First-principles data

tetragonal GaNd₅Te₄ (I4/m, tetragonal)
functional: r2SCAN+rVV10, with independent particles
k_film(365 nm): 1.23
n_film(365 nm): 2.69

hexagonal Mg₅Pr (P6/mmm, hexagonal)
functional: r2SCAN
rigidity modulus: 17 GPa
elastic modulus (E): 45 GPa